DFT results

Q: What does r2SCAN+rVV10 give for AuRbSe (Cmcm)?
A: The density is 6.39 g cm⁻³, the formation energy ΔE_cp relative to the most competing phases is -43 meV per atom and the energy of cohesion is 3.26 eV atom⁻¹.

Q: What does r²SCAN give for CaTaF7 (Imma)?
A: The density is 3.41 g cm⁻³ and the energy of cohesion is 5.51 eV atom⁻¹.

Task: estimate the r2SCAN+rVV10 result for Si2ON2 (C2/c).
Answer: density 2.65 g cm⁻³ and formation energy ΔE_cp relative to the most competing phases 92 meV per atom
In the lab, Si2ON2 (Cmc21) shows a density of 2.8 g/cm³ (theoretical (fully dense) density).

Task: estimate the r²SCAN result for Zr2HfO6 (P4_2/nmc).
Answer: density 7.51 g cm⁻³, formation energy ΔE_cp relative to the most competing phases 34 meV per atom and energy of cohesion 7.59 eV atom⁻¹

Q: What does r²SCAN give for Cs2CoF5 (Fmm2)?
A: The density is 3.66 g cm⁻³, the formation energy ΔE_cp relative to the most competing phases is 69 meV per atom and the energy of cohesion is 3.93 eV atom⁻¹.

Q: What does r2SCAN+rVV10 give for IrTeI (C2/m)?
A: The density is 8.84 g cm⁻³, the formation energy ΔE_cp relative to the most competing phases is 41 meV per atom and the energy of cohesion is 4.07 eV atom⁻¹.

Q: What does r2SCAN+U give for FeCoCd2O6 (P-1)?
A: The density is 6.78 g cm⁻³, the formation energy ΔE_cp relative to the most competing phases is 137 meV per atom and the Fermi-level density of states is 0.04 per eV per atom.

Task: estimate the r²SCAN result for AuAgCs2S2 (Pmma).
Answer: density 5.20 g cm⁻³, formation energy ΔE_cp relative to the most competing phases 7 meV per atom and energy of cohesion 3.13 eV atom⁻¹

Task: estimate the r2SCAN+rVV10 result for InYTe2 (R-3m).
Answer: density 5.73 g cm⁻³, formation energy ΔE_cp relative to the most competing phases 19 meV per atom and energy of cohesion 4.14 eV atom⁻¹

Q: What does r²SCAN give for Be2MgSe3 (Cc)?
A: The density is 3.88 g cm⁻³, the formation energy ΔE_cp relative to the most competing phases is 53 meV per atom and the energy of cohesion is 3.88 eV atom⁻¹.

Q: What does r²SCAN give for VMgTlO4 (R3)?
A: The density is 4.46 g cm⁻³, the formation energy ΔE_cp relative to the most competing phases is 40 meV per atom and the energy of cohesion is 5.19 eV atom⁻¹.

Task: estimate the r2SCAN+rVV10 result for Ruddlesden-Popper Mn2Sr3O7.
Answer: density 5.65 g cm⁻³, formation energy ΔE_cp relative to the most competing phases 5 meV per atom and energy of cohesion 5.51 eV atom⁻¹

Task: estimate the r²SCAN result for FeSc2Si2 (C2/m) (without spin polarization).
Answer: density 4.17 g cm⁻³, energy of cohesion 5.11 eV atom⁻¹ and Fermi-level density of states 0.609 per eV per atom

Task: estimate the r²SCAN result for Al2Ni2Si3 (I4/mmm).
Answer: density 4.26 g cm⁻³, formation energy ΔE_cp relative to the most competing phases 46 meV per atom, energy of cohesion 4.73 eV atom⁻¹ and Fermi-level density of states 0.23 per eV per atom

Q: What does r2SCAN+U give for Fe2CsF7 (Cmmm)?
A: The density is 4.04 g cm⁻³ and the formation energy ΔE_cp relative to the most competing phases is 1 meV per atom.

Task: estimate the r²SCAN result for Na2CsH3 (I4/mmm).
Answer: density 2.58 g cm⁻³ and energy of cohesion 1.91 eV atom⁻¹

Q: What does r²SCAN give for Ca2Co3O7 (C2/m)?
A: The density is 5.31 g cm⁻³, the formation energy ΔE_cp relative to the most competing phases is 108 meV per atom and the energy of cohesion is 5.06 eV atom⁻¹.

Task: estimate the r2SCAN+U+rVV10 result for KMnF4 (P-1).
Answer: density 3.39 g cm⁻³

Q: What does r²SCAN give for In3Li2Cs3Br12 (P-4m2)?
A: The density is 4.43 g cm⁻³, the formation energy ΔE_cp relative to the most competing phases is 30 meV per atom and the energy of cohesion is 2.89 eV atom⁻¹.

Q: What does HSE06 give for SnAg2Te3 (Cmc2_1)?
A: The density is 5.86 g cm⁻³ and the formation energy ΔE_cp relative to the most competing phases is 20 meV per atom.

Q: What does r2SCAN+rVV10 give for SnBaS2 (P2_1/c)?
A: The density is 4.62 g cm⁻³, the formation energy ΔE_cp relative to the most competing phases is -15 meV per atom and the energy of cohesion is 4.49 eV atom⁻¹.
In experiments on SnBaS2 (P21/c), the density is 4.65 g/cm³ (monoclinic, calculated from X-ray cell).

Task: estimate the r²SCAN result for rhombohedral WLaN3.
Answer: density 9.34 g cm⁻³, formation energy ΔE_cp relative to the most competing phases -93 meV per atom and energy of cohesion 6.47 eV atom⁻¹

Q: What does r2SCAN+rVV10 give for KCu2Te2 (I4/mmm)?
A: The density is 5.58 g cm⁻³, the formation energy ΔE_cp relative to the most competing phases is -16 meV per atom, the energy of cohesion is 3.33 eV atom⁻¹ and the Fermi-level density of states is 0.33 per eV per atom.

Task: estimate the r²SCAN result for TaMgBaN3 (Imm2).
Answer: density 7.34 g cm⁻³ and energy of cohesion 5.63 eV atom⁻¹

Task: estimate the r2SCAN+rVV10 result for Sr3O2H2F4 (I4/mmm).
Answer: density 4.38 g cm⁻³ and energy of cohesion 5.03 eV atom⁻¹

Q: What does r²SCAN give for CdCuCsTe2 (I-4m2)?
A: The density is 5.77 g cm⁻³, the formation energy ΔE_cp relative to the most competing phases is 51 meV per atom and the energy of cohesion is 2.69 eV atom⁻¹.

Q: What does r2SCAN+rVV10 give for MgMnSbF7 (P1)?
A: The density is 4.33 g cm⁻³ and the energy of cohesion is 4.43 eV atom⁻¹.

Q: What does r²SCAN give for NaCuMnS2 (P21/m)?
A: The density is 3.76 g cm⁻³, the formation energy ΔE_cp relative to the most competing phases is 19 meV per atom and the energy of cohesion is 3.77 eV atom⁻¹.

Q: What does r²SCAN give for SbTeI (Pnma)?
A: The density is 5.53 g cm⁻³, the formation energy ΔE_cp relative to the most competing phases is -24 meV per atom and the energy of cohesion is 2.29 eV atom⁻¹.
Experiment gives it a density of 5.96 g/cm³ (298 K, X-ray).

Q: What does r²SCAN give for Ru3Cr3La4O18 (P-3)?
A: The density is 6.32 g cm⁻³ and the energy of cohesion is 5.88 eV atom⁻¹.

Q: What does r2SCAN+rVV10 give for CsScF4 (P4/mbm)?
A: The density is 4.04 g cm⁻³, the formation energy ΔE_cp relative to the most competing phases is 3 meV per atom and the energy of cohesion is 5.36 eV atom⁻¹.

Q: What does PBE give for palmierite-type Nb2Ba3O8?
A: The density is 5.18 g cm⁻³, the formation energy ΔE_cp relative to the most competing phases is -7 meV per atom and the energy of cohesion is 6.35 eV atom⁻¹.